First-principles data

crystal & symmetry & case & functional & remark & result \\
\hline
NiPd₃AlSi₃ & R3, No. 146 & - & r²SCAN & - & formation energy per atom -0.45 eV/atom \\
V₆CN & P2₁/c, No. 14 & - & r²SCAN & - & formation energy per atom -0.49 eV/atom \\
Sr₂AlVO₆ & Fm3̄m, No. 225 & - & r²SCAN & - & formation energy per atom -3.12 eV/atom \\
Mo2GeC & P63/mmc & (10-10) surface & r²SCAN & - & surface energy per unit area 1.46 J/m^2 \\
Zn₄AsS₂Cl & I4̄, No. 82 & (101) facet & r²SCAN & - & surface energy per unit area 0.52 J/m^2 \\
orthorhombic Mn₂B & - & (130) facet & r²SCAN & - & surface energy per unit area 2.64 J/m^2 \\
CuMg₃₀AlTi₈N₃₂ & P1, No. 1 & - & r2SCANh & - & magnetic moment per atom 0.00 μB/atom \\
YPd₄Cu₆Au₂ & Immm, No. 71 & (001) facet & RPBE & - & energy of oxygen adsorption with the revised Perdew–Burke–Ernzerhof (RPBE) functional 0.40 eV; RPBE-calculated adsorption energy E_ads for CO -1.08 eV; ΔE(*O) − ΔE(*CO) (GGA-RPBE) 1.48 eV \\
Mg₂Nb₃N₅ & C2/m, No. 12 & - & r²SCAN & - & incompressibility 259 GPa \\
BaCd₃S₄ & P2/c, No. 13 & - & r²SCAN & - & mean atomic volume 28.1 Å3/atom \\
Fe₄SnSb & P6̄2m, No. 189 & - & r²SCAN & - & largest atomic magnetic moment 2.74 Bohr magnetons; saturation magnetization 1.09 T; abs(P(EF)) 18 %; energy advantage of parallel spin alignment over the best alternative arrangement 23 meV per magnetic atom \\
β-WB & Cmcm, No. 63 & (111) facet & r²SCAN & - & non-dissociative NH₃ adsorption energy with the r2SCAN functional -1.23 eV \\
Hf₂GeSiO₈ & I4̄, No. 82 & Cu interstitial & r2SCAN, against HSE06's band edges & - & donor ionization energy 1.70 eV; acceptor ionisation energy (EA − EV) 4.76 eV; ionization energy of the deepest defect level, measured from the nearer band edge 2.40 eV \\
PdPt₁₇S₃₆ & P2/m, No. 10 & - & HSE06+D3 & - & crystal density 8.24 g/cm3; formation energy ΔEcp relative to the most competing phases 8 meV/atom \\
GaAl₂P₃ & Cmc2₁, No. 36 & - & r2SCAN+rVV10 & - & mean atomic volume 20.3 Å3/atom \\
PbAs₂O₆ & P3̄1m, No. 162 & - & HSE06 & - & HSE06 minimum same-k energy spacing from the lowest conduction band to the next near the conduction band minimum (up to 5 eV) 1.60 eV \\
La₂TiRuO₆ & P2₁/c, No. 14 & (011) facet & r²SCAN & - & surface energy per unit area 1.59 J/m^2 \\
Hf₂Pd₇Pt₆ & P6₃/mcm, No. 193 & - & r²SCAN & - & crystal density 16.17 g/cm3; formation energy ΔEcp relative to the most competing phases 75 meV/atom; cohesive energy 5.58 eV/atom; Fermi-level density of states 0.48 per eV per atom \\
SrBeSi & P6₃/mmc, No. 194 & - & r²SCAN & - & crystal density 3.19 g/cm3; formation energy ΔEcp relative to the most competing phases 43 meV/atom; cohesive energy 3.75 eV/atom; Fermi-level density of states 0.22 per eV per atom \\
Ta₆SeS₂ & Pmmn, No. 59 & - & r2SCAN+rVV10 & - & mean atomic volume 17.6 Å3/atom \\
NiSi₃P₄ & I4̄2m, No. 121 & - & r²SCAN & - & magnetic moment per atom 0.00 μB/atom \\
GdTi4C2O4 & Cmc21 & - & r²SCAN & the magnetic order is undecided & magnetic moment per atom 0.59 μB/atom \\
TiSn₂O₆ & Pbcn, No. 60 & (010) facet & r²SCAN & - & surface energy per unit area 1.46 J/m^2 \\
MnIrGa & P6₃/mmc, No. 194 & - & r²SCAN & - & largest atomic magnetic moment 3.90 Bohr magnetons; saturation magnetization 0.00 T; abs(P(EF)) 0.00 %; energy advantage of parallel spin alignment over the best alternative arrangement -33 meV per magnetic atom \\
Sc₂Fe₃Al & P6₃/mmc, No. 194 & (112̄2) facet & r²SCAN & - & work function φ 3.73 eV \\
MoPd & P4/nmm, No. 129 & - & PBEsol & - & crystal density 11.33 g/cm3; formation energy ΔEcp relative to the most competing phases 43 meV/atom; Fermi-level density of states 0.65 per eV per atom \\
LiSrYMg₃N₄ & P3m1, No. 156 & - & HSE06 & - & computed bandgap 2.61 eV \\
RaAg₂GeS₄ & P3₁21, No. 152 & - & r2SCAN+rVV10 & - & mean atomic volume 24.7 Å3/atom \\
Re8Al7Si9 & P4mm & - & r²SCAN & - & computed bandgap 0.00 eV \\
Zr₂C & P3̄m1, No. 164 & - & r2SCAN+rVV10 & - & incompressibility 121 GPa \\
Be₃TeSe₂ & P3m1, No. 156 & - & DD-r2SCANH with spin-orbit coupling & - & Eg^dir − Eg (DD-r2SCANH) 1.17 eV \\
CdAl6B10 & P-6m2 & - & r²SCAN & - & formation energy per atom 0.00 eV/atom \\